DFT results

Within r2SCAN+U, rutile MnF2 in P42/mnm is found to have a highest phonon frequency ω_max of 488 cm⁻¹, a maximum ωLO(Γ) of 487 cm⁻¹, a ⟨ωph⟩ of 240 cm⁻¹, a Debye temp. (from avg. phonon frequency) of 460 K, a maximum phonon gap of 0 cm⁻¹ and a zero-point energy correction of 44.6 meV per atom. When MnF2 (P42/mnm) is measured, the Debye temperature is 392.4 K (rutile, 293 K, from elastic constants, Hill average of single-crystal constants, pulse ultrasonic).

NbS in P-6m2 (at 300 K) was studied in r²SCAN, where its median mean free path Λ of thermal energy carriers equals 70 nm, its median phonon group velocity (heat-carrying modes) equals 3.3 km/s and its median phonon scattering time for heat-carrying modes equals 21 ps.

Within r2SCAN+SOC, BaLaCuSe3 in Cmcm is found to have a relaxation-time-normalized electrical conductivity of the undoped crystal parallel to the a axis at 900 K of 0.0018 ×10¹⁸ per Ω m s, an intrinsic b-axis conductivity normalised by the relaxation time τ at 900 K of 0.00094 ×10¹⁸ per Ω m s and a relaxation-time-normalized electrical conductivity of the undoped crystal parallel to the c axis at 900 K of 0.00076 ×10¹⁸ per Ω m s.

Within r²SCAN, orthorhombic CaSiN2 is found to have a vib. free energy (50 K) of 87 meV per atom, a vib. free energy (100 K) of 86 meV per atom, a vib. free energy (200 K) of 80 meV per atom, a vib. free energy (298 K) of 67 meV per atom, a vib. free energy (600 K) of -3 meV per atom and a vib. free energy (1000 K) of -149 meV per atom.